First-principles data

Within rVV10, ordered Sn<sub>0.125</sub>Si<sub>0.875</sub> in P-4m2, No. 115 (+1% biaxial strain in the (001) plane) is found to have an elastic strain energy of 1.897 meV/atom and a mean biaxial stress (tension positive) of 1.389 GPa.

Within r2SCAN, α-cristobalite GeO2 in P41212 (+2.25% uniaxial strain along [100], other dimensions held) is found to have an elastic strain energy of 1.097 meV/atom and a uniaxial tensile stress (negative in compression) of 1.050 GPa.

Within CHGNet 0.3.0 (machine-learned potential), aluminum vanadium oxide (AlVO<sub>4</sub>) in F-43m, No. 216 (+1% biaxial strain in the (001) plane) is found to have an elastic strain energy of 0.618 meV/atom and a mean biaxial stress (tension positive) of 0.479 GPa.

Within PET-MAD-S 1.6 (machine-learned potential), Ca3S2Se in P-3m1 (-3.6% biaxial strain in the (10-10) plane) is found to have an elastic strain energy of 23.80 meV/atom and a mean biaxial stress (tension positive) of -4.590 GPa.

wurtzite ZnSe in P6<sub>3</sub>mc, No. 186 (+3.6% shear strain between [11-20] and [1-100]) was studied in BLYP, where its elastic strain energy equals 2.532 meV/atom and its shearing stress (τ) equals 0.903 GPa.

hcp Fe (-0.75% biaxial strain in the (11-20) plane) was studied in EAM (force field), where its elastic strain energy equals 0.368 meV/atom and its mean biaxial stress (tension positive) equals -0.649 GPa.

Sn3ZnO4 in Amm2 (-1% biaxial strain in the (001) plane) was studied in rVV10, where its elastic strain energy equals 1.770 meV/atom and its mean biaxial stress (tension positive) equals -1.566 GPa.

Within r²SCAN+SOC, intermetallic CrMo<sub>3</sub>Ru<sub>2</sub> in R-3m, No. 166 (+2.4% biaxial strain in the (11-20) plane, other dimensions held) is found to have an elastic strain energy of 29.87 meV/atom and a mean biaxial stress (tension positive) of 12.79 GPa.

Within GFN1-xTB (tight binding), Zr<sub>3</sub>S<sub>2</sub>Se<sub>4</sub> in R3, No. 146 (+1% uniaxial strain along [0001]) (remark: doubtful: it relaxed to a cell whose proportions differ from the given one's by over 8%) is found to have an elastic strain energy of 0.321 meV/atom and a uniaxial tensile stress (negative in compression) of 0.444 GPa.

scandium gallium aluminum nitride (ScGa<sub>2</sub>AlN<sub>4</sub>) in Pmm2, No. 25 (+1% uniaxial strain along [100]) was studied in r2SCAN, where its elastic strain energy equals 0.893 meV/atom and its uniaxial tensile stress (negative in compression) equals 2.503 GPa.

Within r2SCAN, strontium calcium zinc chloride (SrCaZn<sub>2</sub>Cl<sub>8</sub>) in I-4, No. 82 (+1.8% shear strain between [001] and [110]) is found to have an elastic strain energy of 0.331 meV/atom and a shearing stress (τ) of 0.241 GPa.

Within GFN1-xTB (tight binding), 6H-SiC (+1.6% biaxial strain in the (0001) plane) is found to have an elastic strain energy of 8.615 meV/atom and a mean biaxial stress (tension positive) of 7.442 GPa.

1T-HfS<sub>2</sub> in P-3m1, No. 164 (+2.4% uniaxial strain along [1-100]) was studied in r²SCAN+rVV10, where its elastic strain energy equals 5.580 meV/atom and its uniaxial tensile stress (negative in compression) equals 3.403 GPa.

copper indium aluminum sulfide (Cu<sub>2</sub>InAlS<sub>4</sub>) in I-42m, No. 121 (-4.5% uniaxial strain along [001]) was studied in r2SCAN, where its elastic strain energy equals 6.802 meV/atom and its uniaxial tensile stress (negative in compression) equals -2.348 GPa.

Within r2SCAN, KLa2NbO6 in C2/m (+2% biaxial strain in the (001) plane, other dimensions held) is found to have an elastic strain energy of 9.161 meV/atom and a mean biaxial stress (tension positive) of 4.367 GPa.

Within SCAN+rVV10, ordered Si<sub>0.5</sub>Ge<sub>0.5</sub> in P-6m2, No. 187 (+3.6% shear strain between [0001] and [11-20]) is found to have an elastic strain energy of 4.502 meV/atom and a shearing stress (τ) of 1.950 GPa.